Computed values

Q: What does r²SCAN shifted to the HSE06 gap give for CaLaF<sub>5</sub> [C2/c, monoclinic]?
A: The photon energy at which the direct absorption coefficient reaches 1 μm⁻¹ is 9.06 eV, the theoretical absorption onset relative to the band gap is 0.03 eV, the photon energy at which the direct absorption coefficient reaches 10 μm⁻¹ is 9.26 eV, the α at 589 nm (direct transitions only) is 0.00 per μm and the limiting efficiency of a 0.5-micrometre-thick solar cell based on the direct absorption spectrum is 0.0 %.

Q: What does r²SCAN+rVV10 shifted to the HSE06 gap give for C13H10N2O4 [P21]?
A: The photon energy at which the direct absorption coefficient reaches 1 μm⁻¹ is 4.06 eV, the theoretical absorption onset relative to the band gap is 0.88 eV, the photon energy at which the direct absorption coefficient reaches 10 μm⁻¹ is 4.10 eV, the α at 589 nm (direct transitions only) is 0.00 per μm and the limiting efficiency of a 0.5-micrometre-thick solar cell based on the direct absorption spectrum is 0.1 %.

Task: estimate the r²SCAN shifted to the HSE06 gap result for Rb<sub>2</sub>Al<sub>2</sub>V<sub>2</sub>O<sub>9</sub> [P-1, triclinic].
Answer: photon energy at which the direct absorption coefficient reaches 1 μm⁻¹ 5.16 eV, theoretical absorption onset relative to the band gap 0.02 eV, photon energy at which the direct absorption coefficient reaches 10 μm⁻¹ 5.39 eV, α at 589 nm (direct transitions only) 0.00 per μm and limiting efficiency of a 0.5-micrometre-thick solar cell based on the direct absorption spectrum 0.0 %

Q: What does r²SCAN+U shifted to the HSE06 gap give for Na<sub>5</sub>CoF<sub>8</sub> [Cmmm, orthorhombic]?
A: The photon energy at which the direct absorption coefficient reaches 1 μm⁻¹ is 4.55 eV, the theoretical absorption onset relative to the band gap is 0.43 eV, the photon energy at which the direct absorption coefficient reaches 10 μm⁻¹ is 5.13 eV, the α at 589 nm (direct transitions only) is 0.00 per μm and the limiting efficiency of a 0.5-micrometre-thick solar cell based on the direct absorption spectrum is 0.0 %.

Task: estimate the r²SCAN shifted to the HSE06 gap result for SrVO2(PO4) [P21/c].
Answer: photon energy at which the direct absorption coefficient reaches 1 μm⁻¹ 4.21 eV, theoretical absorption onset relative to the band gap 0.13 eV, photon energy at which the direct absorption coefficient reaches 10 μm⁻¹ 4.44 eV, α at 589 nm (direct transitions only) 0.00 per μm and limiting efficiency of a 0.5-micrometre-thick solar cell based on the direct absorption spectrum 0.0 %

Task: estimate the r²SCAN+rVV10 shifted to the HSE06 gap result for KSrCdBr<sub>5</sub> [C2/c, monoclinic].
Answer: photon energy at which the direct absorption coefficient reaches 1 μm⁻¹ 4.64 eV, theoretical absorption onset relative to the band gap 0.08 eV, photon energy at which the direct absorption coefficient reaches 10 μm⁻¹ 5.29 eV, α at 589 nm (direct transitions only) 0.00 per μm and limiting efficiency of a 0.5-micrometre-thick solar cell based on the direct absorption spectrum 0.0 %

Q: What does r²SCAN shifted to the HSE06 gap give for Sn2Si2O7 [P-1]?
A: The photon energy at which the direct absorption coefficient reaches 1 μm⁻¹ is 4.16 eV, the theoretical absorption onset relative to the band gap is 0.14 eV, the photon energy at which the direct absorption coefficient reaches 10 μm⁻¹ is 4.65 eV, the α at 589 nm (direct transitions only) is 0.00 per μm and the limiting efficiency of a 0.5-micrometre-thick solar cell based on the direct absorption spectrum is 0.0 %.

Task: estimate the r²SCAN shifted to the HSE06 gap + spin-orbit coupling result for Pb<sub>2</sub>YSbO<sub>6</sub> [C2/m, monoclinic].
Answer: photon energy at which the direct absorption coefficient reaches 1 μm⁻¹ 3.24 eV, theoretical absorption onset relative to the band gap 0.19 eV, photon energy at which the direct absorption coefficient reaches 10 μm⁻¹ 4.02 eV, α at 589 nm (direct transitions only) 0.00 per μm and limiting efficiency of a 0.5-micrometre-thick solar cell based on the direct absorption spectrum 2.3 %

Q: What does r²SCAN+rVV10 shifted to the HSE06 gap give for C4H5CdN2O4P [P21/c]?
A: The photon energy at which the direct absorption coefficient reaches 1 μm⁻¹ is 4.18 eV, the theoretical absorption onset relative to the band gap is 0.18 eV, the photon energy at which the direct absorption coefficient reaches 10 μm⁻¹ is 4.91 eV, the α at 589 nm (direct transitions only) is 0.00 per μm and the limiting efficiency of a 0.5-micrometre-thick solar cell based on the direct absorption spectrum is 0.0 %.

Task: estimate the r²SCAN shifted to the HSE06 gap result for Na<sub>2</sub>Zn<sub>2</sub>O<sub>3</sub> [P4<sub>3</sub>2<sub>1</sub>2, tetragonal].
Answer: photon energy at which the direct absorption coefficient reaches 1 μm⁻¹ 2.95 eV, theoretical absorption onset relative to the band gap 0.01 eV, photon energy at which the direct absorption coefficient reaches 10 μm⁻¹ 3.64 eV, α at 589 nm (direct transitions only) 0.00 per μm and limiting efficiency of a 0.5-micrometre-thick solar cell based on the direct absorption spectrum 5.1 %

Task: estimate the r²SCAN shifted to the HSE06 gap + spin-orbit coupling result for Fr3Ca2I2Br5 [I4/mmm].
Answer: photon energy at which the direct absorption coefficient reaches 1 μm⁻¹ 4.91 eV, theoretical absorption onset relative to the band gap 0.13 eV, photon energy at which the direct absorption coefficient reaches 10 μm⁻¹ 5.52 eV, α at 589 nm (direct transitions only) 0.00 per μm and limiting efficiency of a 0.5-micrometre-thick solar cell based on the direct absorption spectrum 0.0 %

Task: estimate the r²SCAN+U shifted to the HSE06 gap result for Ca<sub>2</sub>AlCrO<sub>5</sub> [Ima2, orthorhombic].
Answer: photon energy at which the direct absorption coefficient reaches 1 μm⁻¹ 4.82 eV, theoretical absorption onset relative to the band gap 0.80 eV, photon energy at which the direct absorption coefficient reaches 10 μm⁻¹ 5.90 eV, α at 589 nm (direct transitions only) 0.00 per μm and limiting efficiency of a 0.5-micrometre-thick solar cell based on the direct absorption spectrum 0.0 %